Computed values

monoclinic Al2SeSTe (#9) by hybrid DFT (HSE06) (remark: doubtful) -> hole conductivity effective mass (directional harmonic mean) 1.673 mₑ
orthorhombic Zn2Cd3S3Se2 (#44), (100) surface, 6.0 Å slab by hybrid DFT (HSE06) -> ionization potential 6.1 eV
MnNiS4 (Imma), N substituting for S (next to 2 Mn and 1 Ni), 12.5% N by DFT (r2SCAN) (remark: not the ground state) -> a-axis lattice constant 6.462 Å, b-axis length 6.716 Å, lattice parameter c 9.336 Å, ⟨d⟩ from the doped site to its 3 NNs 1.893 Å, volumetric strain based on volume per atom -5.586 %
orthorhombic ZrI2Cl (#38), substitutional Te impurity at the I site (site 2 of 3), 1 of 16 replaced by DFT-LDA (remark: doubtful: it includes the strain energy of another functional's geometry) -> substitution energy 0.6 eV